Calculated properties

α-cristobalite SiO2(101) surface with 4.9 single silanol groups per nm², band of the antisymmetric Hf-Cl stretch of Cl bonded to Hf (mixed with the torsion of OH bonded to Si; one mode per cell) at the reacting site before the step O-HfCl3* + H → O-HfCl2* + HCl (earlier: HfCl4 binds at O-H and loses Cl as HCl), 1.6 nm² cell / r2SCAN+rVV10 (remark: not checked against measurements; less sure, as it couples to atoms that were held) / IIR per cell (E ⊥ surface): 6.2 km/mol